AsTe (Fm-3m), under +1.2% shear between [001] and [110]; SCAN; near-Fermi-level density of states (DOS, window half-width ≈ 0.2 eV): 0.482 states/eV per atom; average vF: 16.27 10⁵ m/s
NpCuSbO (P4/nmm); DFT (r2SCAN); near-Fermi-level density of states (DOS, window half-width ≈ 0.2 eV): 0.741 states/eV per atom; spin polarisation of the electronic states near the Fermi level: 74.32 %; maximum local spin moment: 3.483 Bohr magnetons
CrMg2AuN (P4/mmm); DFT (LDA) (remark: not the ground state); near-Fermi-level density of states (DOS, window half-width ≈ 0.2 eV): 0.575 states/eV per atom; spin polarisation of the electronic states near the Fermi level: -7.79 %; maximum local spin moment: 2.381 Bohr magnetons
SmCo3B (Pm-3m), on the lattice of SmRh3B; WC (remark: doubtful); near-Fermi-level density of states (DOS, window half-width ≈ 0.2 eV): 2.349 states/eV per atom; spin polarisation of the electronic states near the Fermi level: 88.78 %; maximum local spin moment: 5.436 Bohr magnetons
Cr4Ru (I4/m); OFR2; near-Fermi-level density of states (DOS, window half-width ≈ 0.2 eV): 1.142 states/eV per atom
A15 V3Si (Pm-3n), +1.5% [111] uniaxial strain; DFT (r2SCAN); near-Fermi-level density of states (DOS, window half-width ≈ 0.2 eV): 1.405 states/eV per atom; elastic strain energy: 1.309 meV atom⁻¹; uniaxial stress (tension positive): 2.601 GPa
CsZn4Bi2As (P4/mmm); DFT (PBEsol); near-Fermi-level density of states (DOS, window half-width ≈ 0.2 eV): 0.276 states/eV per atom
Pd4Mn5 (Immm); DFT (PBEsol) (remark: not the ground state); near-Fermi-level density of states (DOS, window half-width ≈ 0.2 eV): 0.841 states/eV per atom; spin polarisation of the electronic states near the Fermi level: -3.35 %; GH: 53.96 GPa; polycrystalline Young's modulus (Hill): 141.3 GPa; maximum local spin moment: 3.808 Bohr magnetons; Poisson's ratio (Hill): 0.309
L12 Pt3Ag (Pm-3m), +0.75% uniaxial strain along [111]; DFT (LDA) (remark: doubtful); near-Fermi-level density of states (DOS, window half-width ≈ 0.2 eV): 0.952 states/eV per atom
SrCu2GeSb2 (P-3m1), -1% biaxial strain parallel to (0001); DFT (PBEsol); near-Fermi-level density of states (DOS, window half-width ≈ 0.2 eV): 0.127 states/eV per atom; elastic strain energy: 1.659 meV atom⁻¹; average in-plane stress (tensile positive): -1.256 GPa
Y3Fe2Au (P4/mmm), on the lattice of Y3Ru2Au; DFT (r2SCAN); near-Fermi-level density of states (DOS, window half-width ≈ 0.2 eV): 1.222 states/eV per atom; spin polarisation of the electronic states near the Fermi level: -55.39 %; maximum local spin moment: 2.426 Bohr magnetons
LaPtAl2 (Cmcm); DFT (r2SCAN); near-Fermi-level density of states (DOS, window half-width ≈ 0.2 eV): 0.760 states/eV per atom
YSc2InC (P4/mmm); hybrid DFT (HSE06); near-Fermi-level density of states (DOS, window half-width ≈ 0.2 eV): 0.074 states/eV per atom
1T-VSe2 (P-3m1), at 0.5 GPa; r2SCAN+D3(BJ)+SOC; near-Fermi-level density of states (DOS, window half-width ≈ 0.2 eV): 0.517 states/eV per atom; maximum local spin moment: 1.316 Bohr magnetons; magnitude of the largest atomic orbital magnetic moment: 0.026 Bohr magnetons
ZrGa (Cmcm), in the unit cell of ZrSi; DFT (r2SCAN); near-Fermi-level density of states (DOS, window half-width ≈ 0.2 eV): 0.537 states/eV per atom; average vF: 4.538 10⁵ m/s
TaRu3 (Pm-3m), on the lattice of VRu3; PBEsol+SOC; near-Fermi-level density of states (DOS, window half-width ≈ 0.2 eV): 0.973 states/eV per atom; average vF: 5.355 10⁵ m/s; GH: 185.7 GPa; polycrystalline Young's modulus (Hill): 485.9 GPa; single-crystal elastic constant C11: 583.2 GPa; single-crystal elastic constant C12: 342.6 GPa